Computed values

crystal & space group & case & theory & result \\
\hline
Al4PSbAs2 & I-4 & - & HSE06 & calculated band gap 1.7 eV \\
Ge2ZrSnO6 & R3m & - & PBEsol & calculated band gap 2.3 eV \\
CaH2O2 & - & 2D sheet & PBE & calculated smallest direct gap 3.687 eV \\
InGaO2 & - & sheet & PBEsol & mean distance to the nearest neighbour 2.025 Å; height between the outermost atoms 4.216 Å; lattice constant a 3.225 Å; mean distance from the O site to its 3 nearest neighbours 2.025 Å \\
Mo7W & P2/m & +2.4% equibiaxial strain in (100), other strain components zero & PBE & density of states within about 0.2 eV of the Fermi level 0.629 states/eV per atom \\
NiFe & C2/m & -1.5% biaxial strain in the (100) plane & PET-OMat-S (machine-learned potential) & energy relative to the unstrained cell 6.020 meV/atom; mean in-plane stress, positive in tension -5.865 GPa \\
MoTiP & Pmn21 & +2.4% equibiaxial strain in (001), other strain components zero & optB86b-vdW & calculated band gap 0.0 eV \\
Hf2GaAgO6 & P4/mmm & - & PBEsol & density 8.055 g/cm³; mean distance to the nearest neighbour 2.163 Å; lattice constant a 4.003 Å; lattice constant c 8.111 Å; mean distance from the Hf site to its 6 nearest neighbours 2.030 Å \\